First-principles data

When Co2CuTi2 in No. 127 is calculated with PET-OMat-S (machine-learned potential), the shear modulus (VRH average) is 52.54 GPa, the Hill Young's modulus EH is 141.5 GPa, the c11 is 206.4 GPa, the c12 is 128.0 GPa, the c13 is 122.7 GPa and the c33 is 221.6 GPa.